hybrid DFT (HSE06) gives orthorhombic AgPSe (space group Pnma) (remark: doubtful: it includes the strain energy of another functional's geometry) a heat of formation of -0.10 eV/atom. r2SCAN+rVV10 gives tetragonal CaCrCoC2 (space group I-4m2) (remark: doubtful: it includes the strain energy of another functional's geometry) a heat of formation of -0.07 eV/atom. DFT (LDA) gives cubic Cr2Co (space group Fd-3m) (remark: doubtful: it includes the strain energy of another functional's geometry) a heat of formation of 0.25 eV/atom. vdW-DF3-opt2 predicts that MgPb2ZnTe4 (space group Pmm2) has a heat of formation of -0.32 eV/atom. DFT (PBEsol) predicts that Ag2CuInS4 (space group Ama2) has a heat of formation of -0.21 eV/atom. SevenNet-0 (machine-learned potential) predicts that tetragonal LaNi2Sb2 (space group I4/mmm) has a heat of formation of -0.67 eV/atom. DFT (r2SCAN) gives monoclinic Ge3SeSTe (space group C2/c) a heat of formation of -0.05 eV/atom. SOGGA gives LaScH2I4 (space group C2/m) (remark: doubtful: it includes the strain energy of another functional's geometry) a heat of formation of -1.30 eV/atom.